EtCOOH adsorbed on Ru(0001), with a quarter layer of O in hcp hollows (2×2), coverage 0.99 per nm², intact / vdW-DF2 / shortest O_ads–Ru_surf bond distance: 2.23 Å
acetic acid on the clean RuO2(110) surface, associative (non-dissociative) adsorption at 0.85 nm⁻² / r²SCAN+rVV10 (remark: the slab's magnetism is unchecked; the slab's magnetism is probably much exaggerated; at best metastable, as a reacted form is lower in r2SCAN+rVV10) / shortest O_ads–Ru_surf bond distance: 2.06 Å / H-bond distance (shortest), adsorbate O-H donor, H···O acceptor: 1.37 Å / largest O-H bond length change upon adsorption: 0.108 Å / largest C-O bond length change upon adsorption: -0.074 Å / largest C-H bond length change upon adsorption: 0.005 Å